PBEsol predicts that an isolated 0.79 nm thick (0001) slab of Co (No. 194) (4 atomic layers, with 9.6 Cl atoms/nm² adsorbed in an ordered layer on the top face) has a Cl height above the topmost atom of the film of 1.83 Å and a shortest Cl–Co adsorbate–substrate distance of 2.30 Å.